r2SCAN run on SrSiAs2 (I-42d) finished: E_compound − E_competing phases = 31 meV per atom
r2SCAN run on Li2Ca3S4 (R-3m) finished: formation energy from the elements = -2.14 eV/atom
r2SCAN run on CaYSi2 (Pmmn) finished: volumetric mass density = 3.40 g/cc, E_compound − E_competing phases = 5 meV per atom, cohesive energy per atom = 4.63 eV/atom, N(EF) = 0.38 per eV per atom
PBE run on BaAg2Sn2 (I4/mmm) finished: net spin moment = 0.00 μ_B/atom
Our DFT code (PBEsol) run on SiO2: α-quartz with 1 O, 1 P and 3 H added, and 1 Si removed, in charge state +1, structure 0d1556 finished: energy relative to the starting structure = -1.26 eV
Our DFT code (PBE) run on Ir(111) at 400 °C with a lattice strain of −2% finished: center of the d band = -2.46 eV, minimum energy change for swapping with a second-layer atom = 0.00 eV, C–O stretching frequency of atop CO = 2053 cm-1, Θ_CO = 0.25 ML
learned potential, on a structure that it relaxed and DFT didn't run on OsRhPt7Au(010) slab (Pm) finished: nitrogen adatom adsorption energy Ead predicted by an ML potential on its own relaxed structure = -0.28 eV, oxygen adatom adsorption energy Ead predicted by an ML potential on its own relaxed structure = 0.21 eV, nitrogen adsorption energy minus oxygen adsorption energy with structures relaxed and evaluated by a machine-learning potential = -0.50 eV
VASP (PBEsol) run on 10^20.6 cm⁻³ Ta-doped WSe2 from growth at 950 °C and anion share 0.8 (remark: an upper limit) finished: log10 of the compensating charge concentration in cm⁻³ = 12
r2SCAN+rVV10 run on TlSbO2 (P2_1/m) finished: volumetric mass density = 7.26 g/cc, cohesive energy per atom = 3.91 eV/atom
PBEsol Born-Oppenheimer dynamics run on ballistically displaced Cd in GaP subjected to +1.5% strain finished: atomic displacement threshold energy (Ed) = 6.58 eV
VASP (PBE) run on germanium (111) surface strained by +3% with arsenic, fluorine and iodine each occupying a third of the sites finished: ΔE_graft = -0.365 eV per site
r2SCAN+rVV10 run on Tl8Sm7InSe16 (C2/m) finished: formation energy from the elements = -1.46 eV/atom
r2SCAN+rVV10 run on ThPt (Cmcm) finished: net spin moment = 0.00 μ_B/atom
DD-r2SCANH run on B4O5S (P1) finished: theoretical energy band gap = 7.50 eV
PET-MAD run on HfTiNi2P2(120) slab (Pmn2_1) finished: transition-state energy for NH3 dissociation (MLIP energies and geometries) = -0.43 eV, E_ads(NH3, molecular) (MLIP energies and geometries) = -1.47 eV, dissociative adsorption energy of NH3 with fragments on neighboring sites, relaxed and evaluated with a machine-learned potential = -1.88 eV
r2SCAN run on Si: silicon with 1 C added and 3 Si removed, in charge state −2, structure c1478a finished: energy relative to the starting structure = -2.58 eV